BEEF-vdW predicts that a Ga(Si) center (3-fold site) in Yb₃Si₅ (P31m, no. 157) (1 in 15) (remark: doubtful: it includes the strain energy of another functional's geometry) has a substitutional energy of 0.0 eV. HSE06 hybrid DFT gives a Gd(La) center in La₂Ir₄GaSi₃ (C222, no. 21) (1 in 6) a substitutional energy of 0.0 eV. r2SCAN meta-GGA gives a Zr(Sc) center in SrScPt₂In (I4̄m2, no. 119) (1 in 5) a substitutional energy of 0.5 eV. r2SCAN meta-GGA gives a Fe(Pd) center in Pd₃In (Pm3̄m, no. 221) (1 in 24) a substitutional energy of 0.2 eV. r2SCAN meta-GGA predicts that a Ga(Al) center (site 1 of 3) in ordered Mg₀.₅Zn₁.₅LaAl₂ (C222, no. 21) (1 in 12) has a substitutional energy of -0.1 eV. SOGGA gives Se substituting for S in Zr2PdS4 (I41/amd) (1 in 16) (remark: doubtful: it includes the strain energy of another functional's geometry) a substitutional energy of 0.5 eV. PET-OMAD-S (machine-learned potential) gives a Cd(Au) center in Zr₂PdAu (P4/mmm, no. 123) (1 in 8) a substitutional energy of 0.9 eV. PET-OMat-S (machine-learned potential) gives a Mo(Fe) center in ScFeC₂ (P4/nmm, no. 129) (1 in 8) a substitutional energy of 1.4 eV. r2SCAN meta-GGA predicts that a Si(In) center (site 1 of 2) in ordered In₀.₅Ga₀.₁₂₅Al₀.₃₇₅Sb (R3m, no. 160) (1 in 8) (remark: doubtful) has a substitutional energy of 1.5 eV. r²SCAN+rVV10 predicts that a Sn(Pt) center in A15 Cr₃Pt (Pm3̄n, no. 223) (1 in 8) has a substitutional energy of 0.9 eV. BEEF-vdW predicts that W substituting for Ni in Ni (Fm-3m) (1 in 27) has a substitutional energy of -0.1 eV. PET-OMat-S (machine-learned potential) gives Ge substituting for B (site 1 of 2) in InAl3B2As6 (P1) (1 in 4) a substitutional energy of -1.3 eV. PET-OMat-S (machine-learned potential) predicts that As substituting for Sn (next to 1 Ge and 3 Si) in Si8Ge3Sn5 (P1) (1 in 10) has a substitutional energy of 0.3 eV. DFT-LDA gives a Sn(Mg) center in Ba₂MgGa₇ (P4̄m2, no. 115) (1 in 4) (remark: doubtful: it includes the strain energy of another functional's geometry) a substitutional energy of -0.1 eV. HSE06 hybrid DFT predicts that a Ga(Al) center (next to 2 Ir and 6 Rh) in IrRh₅Al₆ (C2/m, no. 12) (1 in 18) has a substitutional energy of 0.9 eV. MACE-MPA-0 (machine-learned potential) gives a Ni(Co) center in MnCo₂CSn (P4/mmm, no. 123) (1 in 12) a substitutional energy of 0.2 eV. HSE06 hybrid DFT gives a Sn(C) center in MnCO₃ (P2/c, no. 13) (1 in 6) (remark: not the ground state) a substitutional energy of 1.8 eV. DFT (PBEsol) predicts that Ge substituting for B in Al3B2As5 (I-4m2) (1 in 10) has a substitutional energy of -0.2 eV. HSE06 hybrid DFT predicts that a W(Ti) center in Ti₆PdSn (Pm3̄, no. 200) (1 in 24) (remark: doubtful: it includes the strain energy of another functional's geometry) has a substitutional energy of 0.6 eV. optB88-vdW gives an As(Ge) center (site 6 of 9) in ordered Ge₀.₅₆₂₅Si₀.₄₃₇₅ (P3m1, no. 156) (1 in 27) (remark: doubtful: it includes the strain energy of another functional's geometry) a substitutional energy of 0.6 eV. DFT (PBEsol) gives a Ni(Si) center (next to 6 Hf and 2 Si) in HfSi₂ (C2/c, no. 15) (1 in 20) a substitutional energy of -0.1 eV. AM05 gives a Li(Mg) center (site 1 of 3) in ordered Mg₀.₃₇₅Cd₀.₁₂₅Zn₀.₅S (P3m1, no. 156) (1 in 9) (remark: doubtful: it includes the strain energy of another functional's geometry) a substitutional energy of 2.0 eV. vdW-DF-cx gives Ge substituting for Si in Be2Si2P3As (C2) (1 in 16) (remark: doubtful: it includes the strain energy of another functional's geometry) a substitutional energy of 0.4 eV. r2SCAN meta-GGA predicts that a Co(Ir) center in MgNbIrNi (F4̄3m, no. 216) (1 in 8) has a substitutional energy of 1.5 eV.